MACE-MPA-0 (machine-learned potential) gives the (11-20) facet of Co3Pt3Ni [R3m, no. 160] (4.0 Å thin film) a specific surface energy of 2.1 J m⁻².
LAK gives the (001) facet of MgBi2O6 [P4_2/mnm, no. 136] (19.6 Å thin film) (remark: doubtful: it includes the strain energy of another functional's geometry) a specific surface energy of 1.7 J m⁻².
PBEsol predicts that the (001) facet of Pb2CdTe3 [Immm, no. 71] (19.9 Å thin film) has a specific surface energy of 0.4 J m⁻².
PBEsol predicts that the (010) facet of ScRh6Ga5 [Cmmm, no. 65] (12.8 Å thin film) has a specific surface energy of 1.6 J m⁻².
EAM (force field) gives the (100) surface of Co5Pt2 [C2/m] (8.0 Å film) a specific surface energy of 2.6 J m⁻².
r2SCAN predicts that the (10-10) facet of Zr3Rh2AuAl3 [P-62m, no. 189] (18.8 Å thin film) has a specific surface energy of 2.1 J m⁻².
MACE-MPA-0 (machine-learned potential) predicts that the (10-11) facet of MgNi2In4 [R-3m, no. 166] (7.4 Å thin film) has a specific surface energy of 0.7 J m⁻².
r2SCAN gives the (010) facet of Sc5Se4S [Immm, no. 71] (5.3 Å thin film) a specific surface energy of 0.4 J m⁻².
HISS gives the (10-10) surface of HfZr2Co3 [P-3m1] (3.8 Å film) (remark: doubtful: it includes the strain energy of another functional's geometry) a specific surface energy of 2.5 J m⁻².
r²SCAN+SOC predicts that the (101) facet of LuAg4 [I4/m, no. 87] (10.5 Å thin film) (remark: doubtful: it includes the strain energy of another functional's geometry) has a specific surface energy of 1.4 J m⁻².
r2SCAN gives the (010) facet of NiCu4Al2 [Cm, no. 8] (8.9 Å thin film) a specific surface energy of 1.8 J m⁻².
LDA+SOC predicts that the (0001) facet of hcp elemental tin (21.3 Å thin film) (remark: doubtful: it includes the strain energy of another functional's geometry) has a specific surface energy of 0.5 J m⁻². In experiments on Sn (I41/amd), the mean surface energy is 0.68 J/m² (at the melting point).
LDA predicts that the (010) surface of NiAgSe3 [C2/m] (17.3 Å film) (remark: doubtful: it includes the strain energy of another functional's geometry) has a specific surface energy of 1.0 J m⁻².
r2SCAN predicts that the (010) facet of GaAlBAs3 [Imm2, no. 44] (11.3 Å thin film) has a specific surface energy of 0.7 J m⁻².
r2SCAN predicts that the (010) facet of BaYCuSe3 [P2_1/m, no. 11] (4.1 Å thin film) has a specific surface energy of 0.6 J m⁻².
SOGGA predicts that the (110) facet of Mo2RuCu [P4mm, no. 99] (6.7 Å thin film) (remark: doubtful: it includes the strain energy of another functional's geometry) has a specific surface energy of 2.6 J m⁻².
r2SCAN gives the (0001) facet of Mn (manganese metal) [P6_3/mmc, no. 194] (9.9 Å thin film) a specific surface energy of 3.0 J m⁻².
r2SCAN predicts that the (10-10) surface of HfTiSi [P-62m] (6.0 Å film) has a specific surface energy of 2.6 J m⁻².
r2SCAN predicts that the (11-20) facet of CaLaRh4In2 [P-6m2, no. 187] (11.3 Å thin film) has a specific surface energy of 1.1 J m⁻².
r2SCAN gives the (11-20) facet of FrOsF6 [R-3, no. 148] (12.1 Å thin film) a specific surface energy of 0.1 J m⁻².
mBEEF predicts that the (100) surface of In2Ga2S3Se3 [C2] (9.5 Å film) (remark: doubtful: it includes the strain energy of another functional's geometry) has a specific surface energy of 0.2 J m⁻².
SevenNet-l3i5 (machine-learned potential) predicts that the (110) facet of Mn2As (dimanganese arsenide) [F-43m, no. 216] (7.7 Å thin film) has a specific surface energy of 2.0 J m⁻².
PBEsol gives the (110) facet of Nb2WMo6 [C2/m, no. 12] (8.4 Å thin film) a specific surface energy of 3.4 J m⁻².
r²SCAN+SOC gives the (100) facet of Au3SnSb2 [I4/mmm, no. 139] (8.0 Å thin film) (remark: doubtful: it includes the strain energy of another functional's geometry) a specific surface energy of 0.7 J m⁻².